Relaxed structures from a DFT study of La in place of Hf paired with a vacancy of O at the 180° domain wall on (100) in polar orthorhombic (Pca21) HfO2

They can include metastable forms and reference structures, such as a clean host or a free molecule. Learned potentials proposed many of the starting structures, and made any amorphous part.

The defect with the wall at one place (Hf63LaO127, charge +1), relaxed in r2SCAN+rVV10:
191
Lattice="5.0433 5.0175 0 -5.0433 5.0175 0 -0.0796 -0.0986 41.7542" pbc="T T T"
Hf 0.081 4.919 0.195
Hf 0.081 9.938 0.196
O -2.817 5.768 0.622
O 2.23 5.766 0.622
O -1.255 3.4 1.271
O -1.255 8.417 1.269
O 1.264 3.585 1.377
O 1.264 8.602 1.377
O -0.493 0.78 1.961
O -0.494 5.799 1.958
Hf -2.423 4.879 2.455
Hf 2.621 4.88 2.455
Hf 0.052 2.556 2.794
Hf 0.052 7.574 2.793
O -3.099 6.617 3.252
O 1.944 6.617 3.252
O -1.185 3.934 3.864
O 3.858 3.934 3.863
O -3.713 3.918 3.987
O 1.331 3.918 3.987
O -0.607 1.578 4.54
O -0.607 6.595 4.54
Hf -2.454 2.553 5.049
Hf -2.453 7.57 5.049
Hf 0.072 4.879 5.395
Hf 0.072 9.897 5.395
O -3.127 5.854 5.889
O 1.916 5.854 5.889
O -1.192 3.506 6.453
O -1.192 8.524 6.453
O 1.33 3.509 6.597
O 1.329 8.526 6.597
O -0.605 0.837 7.156
O -0.605 5.854 7.156
Hf -2.452 4.881 7.655
Hf 2.592 4.881 7.655
Hf 0.071 2.552 7.998
Hf 0.071 7.57 7.998
O -3.124 6.598 8.504
O 1.919 6.599 8.503
O -1.192 3.922 9.06
O 3.852 3.922 9.06
O -3.715 3.929 9.197
O 1.329 3.928 9.197
O -0.593 1.587 9.785
O -0.593 6.605 9.785
Hf -2.452 2.554 10.259
Hf -2.451 7.571 10.259
Hf 0.076 4.877 10.6
Hf 0.076 9.896 10.601
O -3.097 5.829 11.093
O 1.946 5.829 11.091
O -1.2 3.531 11.673
O -1.201 8.55 11.673
O 1.32 3.485 11.777
O 1.318 8.502 11.778
O -0.506 0.794 12.45
O -0.502 5.807 12.447
Hf -2.458 4.892 12.855
Hf 2.582 4.896 12.854
Hf 0.098 2.572 13.184
Hf 0.09 7.589 13.185
O -2.817 6.737 13.588
O 2.21 6.738 13.589
O -1.298 3.794 14.336
O 3.745 3.803 14.336
O -3.819 4.136 14.331
O 1.225 4.135 14.331
O 0.242 1.724 15.079
O 0.226 6.741 15.079
Hf 2.351 2.575 15.45
Hf 2.343 7.593 15.45
Hf -0.137 4.894 15.779
Hf 4.909 4.898 15.78
O -2.093 5.815 16.225
O 2.954 5.82 16.224
O 1.131 3.493 16.884
O 1.129 8.511 16.885
O -1.395 3.534 16.998
O -1.394 8.553 16.998
O 0.502 0.815 17.58
O 0.502 5.832 17.577
Hf -2.671 4.886 18.035
Hf 2.372 4.887 18.034
Hf -0.14 2.562 18.375
Hf -0.141 7.578 18.377
O -1.997 6.605 18.891
O 3.049 6.604 18.893
O -3.92 3.929 19.466
O 1.124 3.929 19.466
O -1.4 3.929 19.613
O 3.643 3.929 19.614
O 0.536 1.588 20.169
O 0.536 6.603 20.167
Hf 2.38 2.554 20.639
Hf 2.381 7.572 20.639
Hf -0.134 4.883 20.983
Hf 4.908 4.888 20.981
O -1.974 5.867 21.523
O 3.068 5.87 21.528
O 1.125 3.518 22.068
O 1.126 8.54 22.064
O -1.396 3.506 22.227
O -1.398 8.533 22.225
O 0.547 0.845 22.784
O 0.551 5.867 22.777
Hf -2.656 4.891 23.248
Hf 2.385 4.888 23.246
Hf -0.134 2.554 23.597
Hf -0.134 7.583 23.581
O -1.968 6.595 24.143
O 3.082 6.576 24.164
O -3.918 3.921 24.665
O 1.128 3.914 24.668
O -1.398 3.935 24.824
O 3.654 3.943 24.849
O 0.545 1.574 25.438
O 0.558 6.596 25.383
Hf -2.671 2.558 25.846
Hf 2.395 2.549 25.864
Hf -0.127 4.899 26.175
Hf 4.896 4.872 26.227
O -1.942 5.888 26.77
O 3.102 5.908 26.854
O 1.103 8.548 27.25
O 1.123 3.531 27.261
O -1.426 3.529 27.381
O -1.417 8.523 27.433
O 0.572 5.798 28.032
O 0.559 0.843 28.192
Hf 2.401 4.843 28.517
Hf -2.641 4.89 28.503
Hf -0.226 2.63 28.683
Hf -0.163 7.514 28.815
O -2.015 6.549 29.427
O 3.286 6.474 29.521
O -3.848 3.752 29.794
O 1.105 3.57 29.974
O -1.376 3.912 30.02
O 3.639 3.865 29.968
O 0.488 6.525 30.601
Hf 2.604 2.643 31.243
Hf 2.306 7.582 31.175
La -0.071 0.141 31.341
Hf -0.144 4.815 31.513
O -2.12 5.794 31.938
O 2.791 5.837 32.021
O 1.139 3.406 32.511
O 1.164 8.443 32.629
O -1.369 3.459 32.665
O -1.362 8.557 32.714
O 0.397 5.763 33.282
O 0.584 0.875 33.379
Hf -2.651 4.857 33.817
Hf 2.36 4.888 33.813
Hf -0.138 2.555 34.185
Hf -0.124 7.564 34.153
O -1.989 6.595 34.617
O 3.049 6.589 34.625
O -3.914 3.933 35.208
O 1.122 3.922 35.184
O -1.401 3.918 35.333
O 3.651 3.915 35.317
O 0.515 1.599 35.937
O 0.55 6.583 35.879
Hf 2.385 2.549 36.412
Hf -2.663 2.553 36.427
Hf -0.139 4.883 36.769
Hf 4.903 4.879 36.764
O -1.987 5.848 37.24
O 3.05 5.843 37.24
O 1.124 3.515 37.799
O 1.12 8.523 37.804
O -1.405 3.499 37.924
O -1.405 8.513 37.919
O 0.502 0.806 38.54
O 0.503 5.835 38.527
Hf -2.646 4.871 39.024
Hf 2.399 4.869 39.02
Hf -0.173 2.546 39.357
Hf -0.174 7.569 39.36
O -2.109 6.654 39.823
O 2.934 6.654 39.82
O -3.854 3.839 40.414
O 1.189 3.839 40.41
O -1.334 4.033 40.514
O 3.71 4.033 40.512
O 0.205 1.659 41.166
O 0.21 6.672 41.162
Hf -2.672 2.504 41.619
Hf 2.368 2.505 41.62

The defect with the wall at one place (Hf63LaO127, charge +1), relaxed in r2SCAN+rVV10:
191
Lattice="5.0433 5.0175 0 -5.0433 5.0175 0 -0.0796 -0.0986 41.7542" pbc="T T T"
Hf -4.944 4.935 0.136
Hf 0.1 4.935 0.135
O -2.782 5.784 0.598
O 2.261 5.783 0.598
O -1.241 3.405 1.246
O -1.241 8.422 1.246
O 1.28 3.6 1.351
O 1.28 8.618 1.351
O -0.466 0.785 1.938
O -0.466 5.802 1.937
Hf -2.399 4.89 2.398
Hf 2.644 4.89 2.398
Hf 0.07 2.568 2.734
Hf 0.07 7.585 2.735
O -3.082 6.622 3.234
O 1.964 6.623 3.233
O -1.167 3.939 3.836
O 3.877 3.94 3.835
O -3.693 3.929 3.967
O 1.35 3.929 3.966
O -0.589 1.589 4.519
O -0.589 6.605 4.518
Hf -2.433 2.558 4.992
Hf -2.434 7.576 4.992
Hf 0.087 4.885 5.34
Hf 0.088 9.907 5.338
O -3.117 5.873 5.88
O 1.925 5.87 5.875
O -1.175 3.52 6.425
O -1.176 8.541 6.421
O 1.346 3.511 6.582
O 1.348 8.537 6.58
O -0.596 0.849 7.138
O -0.6 5.87 7.131
Hf -2.433 4.892 7.6
Hf 2.607 4.894 7.602
Hf 0.083 7.588 7.936
Hf 0.083 2.558 7.952
O -3.131 6.58 8.517
O 1.918 6.6 8.496
O -1.179 3.919 9.023
O 3.868 3.926 9.021
O -3.705 3.947 9.202
O 1.348 3.939 9.178
O -0.609 6.6 9.737
O -0.595 1.578 9.792
Hf -2.446 2.553 10.218
Hf -2.423 7.58 10.2
Hf 0.076 4.903 10.529
Hf -4.947 4.876 10.582
O 1.891 5.892 11.124
O -3.152 5.911 11.207
O -1.174 3.535 11.615
O -1.154 8.552 11.604
O 1.374 3.533 11.736
O 1.366 8.527 11.787
O -0.623 5.802 12.386
O -0.611 0.847 12.546
Hf -2.453 4.847 12.87
Hf 2.589 4.895 12.857
Hf 0.174 2.634 13.038
Hf 0.111 7.518 13.169
O 1.963 6.554 13.78
O -3.337 6.48 13.873
O -1.248 8.775 14.148
O -1.158 3.575 14.329
O -3.692 3.871 14.322
O 1.324 3.917 14.374
O -0.54 6.531 14.956
Hf -2.359 7.587 15.529
Hf -2.658 2.648 15.598
La 0.017 0.146 15.696
Hf 0.089 4.819 15.867
O 2.065 5.8 16.293
O -2.844 5.842 16.375
O -1.194 3.411 16.866
O 1.315 3.465 17.02
O -1.218 8.448 16.983
O 1.308 8.563 17.069
O -0.452 5.767 17.637
O -0.639 0.88 17.733
Hf -2.415 4.894 18.168
Hf 2.596 4.862 18.172
Hf 0.08 2.561 18.54
Hf 0.068 7.569 18.508
O -3.106 6.594 18.979
O 1.933 6.6 18.971
O -1.179 3.928 19.539
O 3.858 3.939 19.563
O -3.708 3.919 19.674
O 1.344 3.921 19.689
O -0.608 6.588 20.231
O -0.573 1.604 20.289
Hf -2.444 2.553 20.769
Hf -2.441 7.574 20.784
Hf -4.956 4.885 21.116
Hf 0.085 4.888 21.122
O -3.104 5.846 21.591
O 1.933 5.851 21.591
O -1.181 3.517 22.152
O -1.177 8.525 22.158
O 1.341 3.511 22.293
O 1.341 8.525 22.288
O -0.577 0.826 22.882
O -0.577 5.854 22.869
Hf -2.437 4.877 23.379
Hf 2.608 4.88 23.383
Hf 0.092 2.553 23.72
Hf 0.093 7.574 23.723
O -3.077 6.627 24.179
O 1.966 6.627 24.181
O -1.183 3.906 24.764
O 3.859 3.905 24.768
O -3.708 3.948 24.873
O 1.335 3.948 24.874
O -0.485 1.626 25.539
O -0.487 6.64 25.537
Hf -2.442 2.545 25.976
Hf -2.444 7.561 25.975
Hf -4.927 4.865 26.305
Hf 0.118 4.864 26.305
O -2.813 5.716 26.68
O 2.234 5.717 26.68
O 1.241 3.304 27.428
O -1.28 3.642 27.426
O 1.241 8.322 27.427
O -1.28 8.658 27.426
O 0.248 0.701 28.172
O 0.251 5.719 28.171
Hf -2.674 4.867 28.57
Hf 2.371 4.867 28.57
Hf -0.118 2.546 28.9
Hf -0.118 7.562 28.9
O -2.073 6.646 29.312
O 2.97 6.647 29.312
O -3.897 3.953 29.981
O 1.147 3.953 29.981
O -1.377 3.907 30.087
O 3.666 3.907 30.087
O 0.52 1.61 30.668
O 0.52 6.627 30.669
Hf -2.654 2.561 31.154
Hf 2.389 2.561 31.154
Hf -0.125 4.884 31.495
Hf 4.918 4.884 31.495
O -1.984 5.852 31.976
O 3.06 5.852 31.976
O 1.138 3.511 32.562
O 1.138 8.529 32.562
O -1.385 3.516 32.7
O -1.385 8.534 32.7
O 0.547 0.84 33.257
O 0.547 5.858 33.257
Hf -2.648 4.887 33.756
Hf 2.396 4.887 33.756
Hf -0.125 2.558 34.1
Hf -0.125 7.576 34.1
O -1.97 6.602 34.605
O 3.073 6.602 34.605
O -3.905 3.93 35.162
O 1.138 3.93 35.162
O -1.384 3.933 35.306
O 3.659 3.933 35.306
O 0.551 1.585 35.871
O 0.552 6.603 35.871
Hf -2.647 2.559 36.359
Hf 2.396 2.559 36.359
Hf -0.122 4.886 36.706
Hf 4.921 4.886 36.705
O -1.968 5.862 37.22
O 3.075 5.862 37.22
O 1.138 3.522 37.773
O 1.138 8.539 37.773
O -1.39 3.504 37.896
O -1.39 8.522 37.896
O 0.525 0.822 38.508
O 0.525 5.839 38.508
Hf -2.627 4.883 38.961
Hf 2.416 4.883 38.961
Hf -0.152 2.56 39.3
Hf -0.151 7.577 39.3
O -2.08 6.657 39.801
O 2.963 6.657 39.801
O -3.838 3.855 40.383
O 1.205 3.855 40.383
O -1.32 4.039 40.49
O 3.723 4.039 40.49
O 0.242 1.673 41.138
O 0.242 6.691 41.138
Hf -2.656 2.52 41.56
Hf 2.388 2.52 41.56

The defect with the wall at one place (Hf63LaO127, charge +1), relaxed in r2SCAN+rVV10:
191
Lattice="5.0433 5.0175 0 -5.0433 5.0175 0 -0.0796 -0.0986 41.7542" pbc="T T T"
Hf 0.085 4.923 0.157
Hf 0.085 9.941 0.157
O -2.802 5.77 0.608
O 2.242 5.77 0.608
O -1.255 3.395 1.257
O -1.255 8.412 1.257
O 1.265 3.587 1.361
O 1.265 8.605 1.361
O -0.483 0.775 1.947
O -0.483 5.793 1.947
Hf -2.415 4.878 2.418
Hf 2.628 4.878 2.418
Hf 0.056 2.556 2.757
Hf 0.056 7.573 2.757
O -3.094 6.613 3.241
O 1.949 6.613 3.241
O -1.181 3.929 3.848
O 3.862 3.929 3.848
O -3.708 3.917 3.972
O 1.335 3.917 3.972
O -0.6 1.577 4.529
O -0.6 6.594 4.529
Hf -2.449 2.547 5.012
Hf -2.449 7.565 5.012
Hf 0.075 4.875 5.359
Hf 0.075 9.892 5.359
O -3.124 5.853 5.88
O 1.919 5.853 5.88
O -1.189 3.505 6.438
O -1.189 8.522 6.439
O 1.333 3.502 6.581
O 1.333 8.52 6.582
O -0.601 0.831 7.147
O -0.601 5.848 7.147
Hf -2.448 4.878 7.618
Hf 2.595 4.879 7.619
Hf 0.072 2.551 7.962
Hf 0.073 7.567 7.964
O -3.123 6.592 8.494
O 1.922 6.592 8.494
O -1.19 3.915 9.047
O 3.853 3.915 9.048
O -3.712 3.926 9.181
O 1.33 3.927 9.181
O -0.589 1.584 9.776
O -0.591 6.601 9.778
Hf -2.448 2.547 10.224
Hf -2.452 7.563 10.222
Hf 0.076 4.868 10.568
Hf 0.079 9.889 10.564
O -3.095 5.822 11.079
O 1.948 5.824 11.081
O -1.198 3.527 11.664
O -1.2 8.545 11.664
O 1.317 3.472 11.76
O 1.321 8.492 11.761
O -0.499 0.784 12.44
O -0.502 5.806 12.445
Hf -2.458 4.891 12.821
Hf 2.585 4.886 12.816
Hf 0.085 7.597 13.146
Hf 0.096 2.561 13.162
O -2.823 6.739 13.573
O 2.222 6.719 13.583
O -1.295 3.785 14.317
O 3.753 3.818 14.338
O -3.819 4.136 14.309
O 1.226 4.137 14.305
O 0.253 1.709 15.109
O 0.24 6.749 15.07
Hf 2.347 2.57 15.425
Hf 2.32 7.59 15.411
Hf -0.132 4.907 15.723
Hf 4.906 4.876 15.781
O -2.084 5.829 16.218
O 2.978 5.855 16.313
O 1.126 3.51 16.838
O 1.105 8.523 16.838
O -1.425 3.546 16.918
O -1.414 8.539 16.968
O 0.508 5.763 17.598
O 0.511 0.819 17.749
Hf -2.656 4.888 18.04
Hf 2.379 4.837 18.052
Hf -0.237 2.635 18.222
Hf -0.168 7.523 18.356
O -2.04 6.562 18.937
O 3.238 6.488 19.023
O -3.855 3.766 19.348
O 1.094 3.575 19.525
O 3.631 3.87 19.503
O -1.384 3.911 19.559
O 0.464 6.542 20.148
Hf 2.297 7.589 20.712
Hf 2.6 2.647 20.78
La -0.077 0.147 20.878
Hf -0.146 4.817 21.049
O -2.126 5.797 21.467
O 2.781 5.838 21.548
O 1.138 3.409 22.053
O -1.372 3.465 22.202
O 1.16 8.449 22.168
O -1.366 8.563 22.252
O 0.395 5.766 22.818
O 0.583 0.88 22.913
Hf 2.358 4.894 23.349
Hf -2.653 4.862 23.353
Hf -0.134 2.562 23.722
Hf -0.124 7.569 23.69
O -1.986 6.598 24.154
O 3.054 6.591 24.16
O -3.913 3.939 24.745
O 1.125 3.929 24.723
O -1.4 3.918 24.876
O 3.652 3.915 24.861
O 0.56 6.585 25.406
O 0.525 1.602 25.464
Hf -2.657 2.554 25.967
Hf 2.39 2.551 25.953
Hf -0.136 4.888 26.303
Hf 4.906 4.885 26.298
O -1.974 5.858 26.78
O 3.062 5.853 26.78
O 1.127 3.515 27.335
O 1.124 8.522 27.339
O -1.396 3.515 27.489
O -1.396 8.53 27.485
O 0.547 0.837 28.038
O 0.548 5.865 28.026
Hf -2.658 4.881 28.569
Hf 2.387 4.879 28.565
Hf -0.135 2.547 28.904
Hf -0.137 7.569 28.907
O -1.975 6.593 29.395
O 3.068 6.593 29.394
O -3.919 3.923 29.948
O 1.123 3.923 29.944
O -1.398 3.919 30.101
O 3.645 3.92 30.1
O 0.548 1.572 30.643
O 0.55 6.587 30.64
Hf -2.657 2.55 31.172
Hf 2.385 2.551 31.172
Hf -0.137 4.883 31.512
Hf 4.907 4.883 31.513
O -1.975 5.858 32.008
O 3.069 5.857 32.008
O 1.122 3.51 32.556
O 1.123 8.527 32.556
O -1.398 3.51 32.711
O -1.398 8.528 32.711
O 0.547 0.843 33.256
O 0.547 5.861 33.255
Hf -2.658 4.88 33.777
Hf 2.385 4.88 33.777
Hf -0.139 2.549 34.118
Hf -0.139 7.567 34.118
O -1.977 6.592 34.62
O 3.066 6.592 34.62
O -3.921 3.92 35.167
O 1.122 3.92 35.167
O -1.399 3.924 35.318
O 3.645 3.924 35.318
O 0.541 1.573 35.876
O 0.542 6.59 35.875
Hf -2.661 2.551 36.381
Hf 2.382 2.551 36.38
Hf -0.137 4.879 36.726
Hf 4.906 4.879 36.726
O -1.981 5.853 37.231
O 3.062 5.853 37.231
O 1.122 3.513 37.781
O 1.122 8.53 37.781
O -1.405 3.497 37.907
O -1.405 8.514 37.907
O 0.511 0.815 38.516
O 0.511 5.832 38.516
Hf -2.642 4.873 38.982
Hf 2.401 4.873 38.982
Hf -0.168 2.55 39.321
Hf -0.168 7.568 39.321
O -2.097 6.649 39.811
O 2.946 6.649 39.811
O -3.853 3.843 40.393
O 1.191 3.843 40.393
O -1.334 4.031 40.5
O 3.71 4.03 40.5
O 0.224 1.66 41.147
O 0.224 6.678 41.147
Hf -2.671 2.507 41.582
Hf 2.372 2.507 41.582

The defect with the wall at one place (Hf63LaO127, charge +1), relaxed in r2SCAN+rVV10:
191
Lattice="5.0433 5.0175 0 -5.0433 5.0175 0 -0.0796 -0.0986 41.7542" pbc="T T T"
Hf 0.085 4.924 0.158
Hf 0.085 9.941 0.158
O -2.8 5.772 0.609
O 2.243 5.772 0.609
O -1.253 3.397 1.258
O -1.253 8.415 1.258
O 1.267 3.59 1.362
O 1.267 8.607 1.362
O -0.481 0.778 1.948
O -0.482 5.796 1.949
Hf -2.414 4.881 2.42
Hf 2.629 4.881 2.42
Hf 0.058 2.559 2.758
Hf 0.058 7.576 2.758
O -3.092 6.616 3.243
O 1.951 6.616 3.243
O -1.179 3.933 3.849
O 3.864 3.933 3.849
O -3.706 3.92 3.976
O 1.338 3.92 3.976
O -0.6 1.58 4.53
O -0.6 6.598 4.53
Hf -2.446 2.552 5.014
Hf -2.446 7.569 5.015
Hf 0.078 4.88 5.361
Hf 0.077 9.897 5.362
O -3.124 5.86 5.885
O 1.919 5.86 5.885
O -1.186 3.511 6.44
O -1.186 8.528 6.44
O 1.337 3.51 6.588
O 1.337 8.527 6.589
O -0.603 0.839 7.144
O -0.603 5.856 7.144
Hf -2.445 4.885 7.622
Hf 2.599 4.885 7.623
Hf 0.073 2.556 7.965
Hf 0.073 7.572 7.966
O -3.129 6.592 8.503
O 1.916 6.593 8.503
O -1.187 3.922 9.048
O 3.856 3.922 9.049
O -3.709 3.93 9.196
O 1.334 3.93 9.196
O -0.601 1.581 9.762
O -0.603 6.598 9.762
Hf -2.447 2.551 10.229
Hf -2.45 7.567 10.226
Hf 0.075 4.881 10.574
Hf 0.077 9.9 10.57
O -3.122 5.854 11.111
O 1.924 5.855 11.113
O -1.187 3.518 11.658
O -1.189 8.537 11.659
O 1.331 3.499 11.794
O 1.333 8.517 11.796
O -0.589 0.833 12.4
O -0.589 5.852 12.397
Hf -2.445 4.883 12.835
Hf 2.6 4.878 12.832
Hf 0.084 2.558 13.182
Hf 0.071 7.592 13.173
O -3.088 6.628 13.694
O 1.928 6.608 13.704
O -1.192 3.891 14.266
O 3.858 3.913 14.283
O -3.729 3.965 14.368
O 1.337 3.956 14.361
O -0.496 1.627 15.115
O -0.513 6.652 15.076
Hf -2.481 2.528 15.421
Hf -2.455 7.558 15.432
Hf 0.124 4.879 15.736
Hf -4.925 4.853 15.804
O -2.885 5.727 16.196
O 2.211 5.725 16.237
O 1.221 3.302 16.884
O -1.326 3.669 16.872
O 1.202 8.294 16.889
O -1.301 8.69 16.94
O 0.235 5.605 17.723
O 0.35 0.743 17.924
Hf 2.308 4.806 18.085
Hf -2.685 4.874 18.067
Hf -0.227 2.645 18.229
Hf -0.147 7.504 18.365
O 3.079 6.527 18.903
O -2.098 6.579 18.896
O -3.851 3.773 19.376
O 1.098 3.603 19.541
O 3.634 3.85 19.494
O -1.379 3.856 19.588
O 0.423 6.567 20.178
Hf 2.287 7.584 20.716
Hf 2.603 2.642 20.778
La -0.077 0.145 20.858
Hf -0.153 4.814 21.055
O -2.132 5.786 21.45
O 2.775 5.819 21.512
O 1.135 3.399 22.051
O -1.378 3.466 22.214
O 1.155 8.449 22.17
O -1.369 8.558 22.25
O 0.399 5.76 22.82
O 0.578 0.875 22.904
Hf 2.357 4.886 23.34
Hf -2.661 4.857 23.351
Hf -0.136 2.555 23.718
Hf -0.126 7.565 23.688
O -1.988 6.592 24.148
O 3.048 6.584 24.15
O -3.916 3.935 24.744
O 1.125 3.925 24.718
O -1.403 3.911 24.877
O 3.65 3.91 24.857
O 0.555 6.582 25.406
O 0.523 1.596 25.461
Hf -2.66 2.549 25.965
Hf 2.388 2.546 25.95
Hf -0.139 4.883 26.3
Hf 4.903 4.88 26.296
O 3.06 5.849 26.776
O -1.978 5.853 26.777
O 1.125 3.51 27.331
O 1.122 8.517 27.337
O -1.399 3.511 27.489
O -1.398 8.525 27.482
O 0.544 0.832 28.036
O 0.545 5.86 28.024
Hf -2.661 4.877 28.567
Hf 2.384 4.875 28.563
Hf -0.138 2.543 28.902
Hf -0.139 7.564 28.905
O -1.977 6.588 29.393
O 3.065 6.589 29.392
O -3.922 3.919 29.946
O 1.12 3.919 29.942
O -1.4 3.915 30.1
O 3.643 3.916 30.098
O 0.546 1.568 30.641
O 0.547 6.583 30.638
Hf -2.66 2.547 31.17
Hf 2.382 2.548 31.171
Hf -0.14 4.879 31.51
Hf 4.904 4.88 31.511
O -1.977 5.854 32.007
O 3.066 5.854 32.007
O 1.12 3.507 32.554
O 1.12 8.524 32.555
O -1.401 3.508 32.711
O -1.401 8.525 32.71
O 0.545 0.84 33.255
O 0.544 5.858 33.254
Hf -2.66 4.878 33.776
Hf 2.383 4.878 33.776
Hf -0.142 2.547 34.118
Hf -0.142 7.564 34.118
O -1.98 6.59 34.619
O 3.063 6.59 34.619
O -3.923 3.918 35.166
O 1.12 3.918 35.166
O -1.401 3.922 35.318
O 3.643 3.922 35.318
O 0.539 1.571 35.875
O 0.54 6.588 35.875
Hf -2.663 2.55 36.38
Hf 2.38 2.55 36.38
Hf -0.139 4.877 36.726
Hf 4.904 4.877 36.726
O -1.983 5.852 37.23
O 3.06 5.852 37.23
O 1.12 3.512 37.781
O 1.12 8.53 37.781
O -1.407 3.496 37.908
O -1.407 8.513 37.908
O 0.509 0.814 38.516
O 0.509 5.831 38.516
Hf -2.643 4.873 38.983
Hf 2.4 4.873 38.983
Hf -0.169 2.55 39.321
Hf -0.169 7.567 39.321
O -2.098 6.649 39.811
O 2.945 6.649 39.811
O -3.853 3.843 40.394
O 1.19 3.844 40.394
O -1.334 4.031 40.501
O 3.709 4.031 40.501
O 0.223 1.661 41.148
O 0.223 6.679 41.148
Hf -2.67 2.509 41.583
Hf 2.373 2.509 41.583

The defect with the wall at one place (Hf63LaO127, charge +1), relaxed in r2SCAN+rVV10:
191
Lattice="5.0433 5.0175 0 -5.0433 5.0175 0 -0.0796 -0.0986 41.7542" pbc="T T T"
Hf -4.954 4.928 0.155
Hf 0.09 4.928 0.155
O -2.797 5.776 0.605
O 2.246 5.776 0.605
O -1.252 3.404 1.255
O -1.252 8.422 1.255
O 1.269 3.595 1.359
O 1.269 8.613 1.359
O -0.481 0.785 1.944
O -0.481 5.802 1.944
Hf -2.415 4.89 2.416
Hf 2.628 4.89 2.416
Hf 0.055 2.567 2.753
Hf 0.055 7.584 2.753
O -3.095 6.625 3.238
O 1.948 6.625 3.238
O -1.183 3.943 3.845
O 3.86 3.943 3.844
O -3.711 3.931 3.972
O 1.332 3.931 3.972
O -0.608 1.591 4.524
O -0.607 6.609 4.524
Hf -2.453 2.564 5.009
Hf -2.453 7.581 5.009
Hf 0.068 4.891 5.355
Hf 0.068 9.908 5.355
O -3.137 5.875 5.879
O 1.906 5.875 5.878
O -1.198 3.526 6.434
O -1.198 8.543 6.434
O 1.326 3.525 6.586
O 1.325 8.543 6.586
O -0.619 0.855 7.135
O -0.619 5.873 7.135
Hf -2.459 4.903 7.617
Hf 2.584 4.903 7.617
Hf 0.056 2.571 7.958
Hf 0.056 7.588 7.958
O -3.151 6.606 8.5
O 1.895 6.608 8.498
O -1.205 3.94 9.04
O 3.838 3.94 9.039
O -3.727 3.947 9.197
O 1.316 3.946 9.197
O -0.631 1.598 9.747
O -0.632 6.613 9.746
Hf -2.468 2.571 10.223
Hf 2.574 2.571 10.223
Hf 0.048 4.901 10.565
Hf 0.05 9.923 10.563
O -3.161 5.891 11.119
O 1.881 5.887 11.11
O -1.213 8.563 11.643
O -1.214 3.542 11.652
O 1.308 3.525 11.81
O 1.309 8.55 11.805
O -0.637 0.869 12.366
O -0.64 5.889 12.361
Hf -2.477 4.911 12.831
Hf 2.565 4.915 12.827
Hf 0.043 2.579 13.181
Hf 0.044 7.605 13.164
O -3.17 6.604 13.75
O 1.879 6.623 13.72
O 3.825 3.943 14.243
O -1.219 3.941 14.258
O -3.747 3.976 14.414
O 1.302 3.967 14.403
O -0.637 1.605 15.022
O -0.645 6.621 14.983
Hf -2.489 2.571 15.438
Hf 2.578 2.597 15.428
Hf 0.039 4.92 15.769
Hf 0.047 9.916 15.801
O 1.847 5.903 16.341
O -3.199 5.947 16.442
O -1.199 8.589 16.822
O -1.221 3.56 16.866
O 1.331 3.543 16.957
O 1.323 8.545 16.957
O -0.68 5.821 17.676
O -0.602 0.847 17.794
Hf -2.52 4.876 18.058
Hf 2.555 4.91 18.093
Hf 0.136 2.663 18.286
Hf 0.115 7.545 18.374
O 1.981 6.624 18.907
O -3.356 6.541 19.172
O 3.732 3.713 19.371
O -3.721 3.942 19.462
O 1.228 4.066 19.548
O -1.209 3.51 19.613
O -0.195 6.716 20.294
Hf -2.334 7.588 20.758
Hf 2.311 7.601 20.768
La 0.045 0.154 20.905
Hf -0.113 4.805 21.061
O -2.2 5.665 21.448
O 2.819 5.813 21.42
O 1.189 3.302 22.018
O -1.321 3.463 22.235
O 1.19 8.405 22.213
O -1.329 8.565 22.283
O 0.484 5.734 22.794
O 0.595 0.808 22.978
Hf 2.413 4.855 23.319
Hf -2.616 4.83 23.38
Hf -0.075 2.531 23.716
Hf -0.09 7.546 23.701
O -1.934 6.562 24.148
O 3.092 6.555 24.131
O 1.186 3.904 24.702
O -3.869 3.9 24.767
O -1.349 3.875 24.888
O 3.698 3.881 24.875
O 0.603 6.548 25.403
O 0.571 1.584 25.48
Hf -2.614 2.519 25.966
Hf 2.433 2.528 25.959
Hf -0.093 4.858 26.303
Hf -0.093 9.877 26.302
O -1.93 5.831 26.778
O 3.105 5.824 26.779
O 1.172 3.493 27.333
O 1.168 8.492 27.343
O -1.354 3.489 27.494
O -1.354 8.506 27.492
O 0.588 0.811 28.045
O 0.586 5.84 28.028
Hf -2.617 4.856 28.57
Hf 2.426 4.857 28.568
Hf -0.098 2.523 28.906
Hf -0.098 7.545 28.909
O -1.939 6.57 29.398
O 3.105 6.572 29.396
O 1.158 3.902 29.943
O -3.884 3.903 29.95
O -1.362 3.898 30.103
O 3.681 3.899 30.103
O 0.581 1.553 30.648
O 0.585 6.567 30.643
Hf -2.625 2.534 31.174
Hf 2.417 2.534 31.173
Hf -0.107 4.865 31.513
Hf -0.106 9.883 31.514
O -1.944 5.841 32.01
O 3.099 5.841 32.011
O 1.151 3.495 32.556
O 1.151 8.511 32.558
O -1.371 3.496 32.713
O -1.371 8.513 32.712
O 0.573 0.829 33.259
O 0.572 5.847 33.258
Hf -2.632 4.868 33.778
Hf 2.411 4.868 33.778
Hf -0.116 2.536 34.119
Hf -0.116 7.553 34.119
O -1.956 6.582 34.622
O 3.087 6.582 34.622
O -3.901 3.911 35.167
O 1.142 3.911 35.167
O -1.378 3.914 35.318
O 3.665 3.914 35.318
O 0.561 1.565 35.878
O 0.561 6.582 35.878
Hf -2.644 2.546 36.38
Hf 2.4 2.546 36.38
Hf -0.121 4.873 36.726
Hf -0.121 9.89 36.726
O -1.966 5.848 37.231
O 3.077 5.848 37.231
O 1.136 3.509 37.781
O 1.136 8.526 37.781
O -1.392 3.494 37.907
O -1.392 8.511 37.907
O 0.521 0.812 38.517
O 0.521 5.829 38.517
Hf -2.631 4.872 38.981
Hf 2.413 4.872 38.981
Hf -0.158 2.549 39.319
Hf -0.158 7.566 39.319
O -2.09 6.651 39.81
O 2.953 6.651 39.81
O -3.846 3.846 40.392
O 1.198 3.846 40.392
O -1.326 4.032 40.498
O 3.717 4.032 40.498
O 0.228 1.666 41.148
O 0.228 6.683 41.148
Hf -2.664 2.513 41.579
Hf 2.379 2.513 41.579
